{"compound": "Zr3Ti3Ge2As", "space_group": "P-62m", "system": "+2% biaxial strain in the (0001) plane", "method": "r²SCAN-L", "DOS near E_F (about ±0.2 eV) [states/eV per atom]": 0.397}
{"compound": "Hf₂ZrAg", "space_group": "P4/mmm", "method": "WC", "DOS near E_F (about ±0.2 eV) [states/eV per atom]": 0.779, "⟨v_F⟩ [10⁵ m/s]": 3.059}
{"compound": "Nb₅AlC₂", "space_group": "P-6m2", "method": "WC", "DOS near E_F (about ±0.2 eV) [states/eV per atom]": 0.605}
{"compound": "Zr₂Ti₂GeSi", "space_group": "P4mm", "system": "under biaxial strain of +2% in the (001) plane, other dimensions fixed", "method": "HSE", "DOS near E_F (about ±0.2 eV) [states/eV per atom]": 0.651, "E(ε) − E(0) [meV/atom]": 12.68, "average in-plane stress (tensile positive) [GPa]": 5.383}